Simulation summary

crystal; space group; case; functional; remark; result
Mo₂S₃Te; No. 156; Mo_S⁰ (site 1 of 6), 36-atom cell, from the pure elements; DFT (LDA); doubtful: it includes the strain energy of another functional's geometry; ΔE_f 5.7 eV
YScAlN₃; No. 156; (112̄0) surface, 4.8 Å film; DFT (LDA); -; VBM depth below vacuum 3.7 eV
Al2PAs; R3m; (11-20) surface, 7.9 Å film; SevenNet-0 (machine-learned potential); -; specific surface energy 0.7 J/m^2
Ti2SiGe; P21/m; -; PET-MAD-S 1.6 (machine-learned potential); -; bulk modulus K 130 GPa